Computed values

compound, case, method, remark, quadrupole coupling C_Q of ¹¹⁵In [MHz], field-gradient asymmetry η
amorphous InGaZnO4 of low density (5.24 g/cm³), "In atom (bonded to 6 O at 2.06 to 2.34 Å), defect-free, quenched sample 3", r²SCAN, "such values missed their lab check, which had only other elements; a learned potential made the glass; the sign means little, as η is near 1", 236, 0.94